Calculated properties

tetragonal Bi9La2Ca (P4/mmm) by hybrid DFT (HSE06) => density of states within about 0.4 eV of the Fermi energy 0.477 states/eV per atom
Sc3Cu2Zn (P-3m1), neutral Zn vacancy, 36-atom cell by r2SCAN-L => density of states within about 0.4 eV of the Fermi energy 0.847 states/eV per atom
enargite-type Cu3SbS4, Bi-for-Sb substitution (Bi_Sb), 1 in 4 by DFT (PBEsol) => density of states within about 0.4 eV of the Fermi energy 0.411 states/eV per atom
cubic Cu4RhSc (F-43m), neutral Sc antisite on the Rh site (Sc_Rh), 24-atom cell by r2SCAN+rVV10 => density of states within about 0.4 eV of the Fermi energy 0.596 states/eV per atom
cubic RuO2 (Pa-3), Br-for-O substitution (Br_O), 1 in 16 by DFT (r2SCAN) => density of states within about 0.4 eV of the Fermi energy 0.504 states/eV per atom
rhombohedral Ta2WV2C5 (R3m) by SOGGA => density of states within about 0.4 eV of the Fermi energy 0.469 states/eV per atom
trigonal Pt3TaSe6Te2 (P3m1) by HSE06+D3(BJ) (remark: doubtful: it relaxed to a cell whose proportions differ from the given one's by over 8%) => density of states within about 0.4 eV of the Fermi energy 0.298 states/eV per atom
rhombohedral MoTi7C4 (R3m), neutral C vacancy (V_C) (next to 6 Ti), 24-atom cell by r2SCAN+SOC => density of states within about 0.4 eV of the Fermi energy 0.744 states/eV per atom
TaNb7P8 (Cmm2) by WC => density of states within about 0.4 eV of the Fermi energy 0.256 states/eV per atom
orthorhombic Al6Mn, Si-for-Al substitution (Si_Al) (site 2 of 3), 4.17% Si by hybrid DFT (HSE06) => density of states within about 0.4 eV of the Fermi energy 0.225 states/eV per atom
Co6Al5CdSi3 (P31m), middle pair by DFT (PBEsol) => density of states within about 0.4 eV of the Fermi energy 0.623 states/eV per atom
MgYRh (Pnma), Ag substituting for Mg, 1 in 8 by optB88-vdW => density of states within about 0.4 eV of the Fermi energy 0.500 states/eV per atom
rhombohedral VTi3Te8 (R-3m), neutral Te antisite on the Ti site (Te_Ti), 24-atom cell by r2SCAN+D3(BJ) => density of states within about 0.4 eV of the Fermi energy 0.469 states/eV per atom, spin polarization around the Fermi energy 33.91 %, cell spin magnetic moment 3.418 μ_B, largest single-site spin moment (m_max) 1.895 μ_B
tetragonal Ga3Au4MgCa2 (P-4m2), Li-for-Au substitution (Li_Au) (site 1 of 3), 1 in 16 by hybrid DFT (HSE06) => density of states within about 0.4 eV of the Fermi energy 0.400 states/eV per atom
orthorhombic RhNb (Pmma) by DFT (PBEsol) => density of states within about 0.4 eV of the Fermi energy 0.878 states/eV per atom
Pd2Zn3 (R-3m), In substituting for Zn (next to 6 Pd and 8 Zn), 1 in 21 by DFT (PBEsol) => density of states within about 0.4 eV of the Fermi energy 0.228 states/eV per atom